DFT results

Within LDA, Nb14PtSn (space group Cmmm, no. 65) is found to have a near-Fermi-level density of states (DOS, window half-width ≈ 0.4 eV) of 1.007 states/eV per atom.